Within r2SCAN+rVV10, a substitutional Pb impurity at the Bi site in rhombohedral SrBi₂S₄ (space group R3̄m) (site fraction 1/8) is found to have a total magnetization of the cell of 0.982 Bohr magnetons and a largest atomic spin magnetic moment of 0.136 Bohr magnetons. Within HSE, trigonal Pt₂PdNi₃(112̄0) (space group P3m1) (6.7 Å thick film) (remark: doubtful: it includes the strain energy of another functional's geometry) is found to have a surface energy σ of 1.78 J/m^2. Within SG4, tetragonal Cs₂InBr₅ (space group I4mm) is found to have an incompressibility of 8 GPa. Within r²SCAN, Te substituting for In in zinc-blende InAs (space group F-43m) (1 in 16) (remark: doubtful) is found to have a substitutional energy of 3.00 eV. Within r2SCAN+rVV10, a neutral O interstitial defect in monoclinic Hf₂Ti₄In₃ (space group C2/m) (27 atoms per supercell, pure elements as reference) (remark: doubtful: it includes the strain energy of another functional's geometry) is found to have a defect formation energy of -5.01 eV. rhombohedral Zr₃TaTe₈ (space group R3̄m) was studied in HSE06+D3(BJ) (remark: doubtful: it includes the strain energy of another functional's geometry), where its formation energy equals -0.82 eV per atom. triclinic Sb₃Se₂S (space group P1) was studied in rev-vdW-DF2, where its average distance between S and its 2 nearest neighbours equals 2.572 angstrom. Within HSE, trigonal LaY₂Ga₆ (space group P3̄1m) is found to have a D(E) averaged from about 0.4 eV below to about 0.4 eV above EF of 0.349 states/eV per atom. Within PET-OMAD-S (machine-learned potential), a neutral Pt-on-Al antisite in PtPd2Al (space group Fmmm) (32-atom cell, from the pure elements) (remark: doubtful) is found to have a defect formation energy of 2.90 eV. Within r²SCAN, hexagonal Hf₃PtAl₃Ge₂ (space group P6̄2m) is found to have a D(E) averaged from about 0.2 eV below to about 0.2 eV above EF of 0.608 states/eV per atom. monoclinic Ca₂Mg₁₀Al₃Ga (space group C2) was studied in r²SCAN (remark: doubtful: it relaxed to a cell whose proportions differ from the given one's by over 8%), where its V/N equals 23.9 A^3/atom. Within PET-MAD-S 1.6 (machine-learned potential), tetragonal NbW₄Mo₅ (space group P4/mmm) is found to have a lowest zone-centre optic mode frequency (negative when imaginary) of 49.27 cm⁻¹. Within HSE, Si substituting for Sb (next to 4 Ga) in InGaPSb (space group P-4m2) (1 in 8) (remark: doubtful: it includes the strain energy of another functional's geometry) is found to have a substitutional energy of 1.08 eV. tetragonal PrCuSb₂(100) (space group P4/nmm) (4.3 Å thick film) was studied in r²SCAN (remark: doubtful: it includes the strain energy of another functional's geometry), where its surface energy σ equals 0.66 J/m^2. Se substituting for Cl in PrTeCl (space group P4/nmm) (12.5% Se) was studied in HSE (remark: doubtful), where its largest atomic spin magnetic moment equals 1.917 Bohr magnetons. A neutral Mo antisite on the Ru site (next to 3 Mo, 8 Ru and 1 W) in hexagonal ordered W₀.₂₅Mo₀.₇₅Ru₃ (space group P6̄m2) (supercell size: 48 atoms) was studied in r²SCAN, where its D(E) averaged from about 0.4 eV below to about 0.4 eV above EF equals 0.941 states/eV per atom. cubic TaMn₄Zn (space group F4̄3m) was studied in HSE (remark: doubtful), where its largest atomic spin magnetic moment equals 2.495 Bohr magnetons. A neutral S vacancy in orthorhombic LuSBr (space group Pmmn) (supercell size: 24 atoms) was studied in HSEsol, where its calculated max. energy gap near EF equals 2.507 eV and its calculated occupied-unoccupied gap equals 1.195 eV. Within r2SCAN+D3(BJ), tetragonal SrZn₂AlSi(100) (space group I4mm) (4.2 Å thick film) is found to have a D(E) averaged from about 0.2 eV below to about 0.2 eV above EF of 0.405 states/eV per atom. Within PBEsol+DMFT, monoclinic Hf₂ZrVSe₈ (space group P2/m) is found to have a maximum long-time d-shell magnetic moment in the paramagnetic phase of 1.301 Bohr magnetons and a largest instantaneous d-shell moment m_inst of 2.075 Bohr magnetons. Within HSE06+D3(BJ), a substitutional Cu impurity at the Ag site in orthorhombic AgC₄N₃ (space group Ima2) (site fraction 1/4) is found to have a calculated max. energy gap near EF of 4.392 eV and a calculated occupied-unoccupied gap of 4.392 eV. Within HSE, tetragonal ZrTiGe₂O₈ (space group I4̄) is found to have a calculated band gap of 4.40 eV. Within TASK, a substitutional Rh impurity at the Sn site in rock-salt SnSe (site fraction 1/27) (remark: doubtful: the moment doesn't fit the electron count, so bands are partly filled on this k-mesh) is found to have a total magnetization of the cell of 2.001 Bohr magnetons and a largest atomic spin magnetic moment of 1.439 Bohr magnetons. Within LDA, the (100) surface of AgCu7 (space group I4/mmm) (9.1 Å film) is found to have a calculated band gap of 0.00 eV.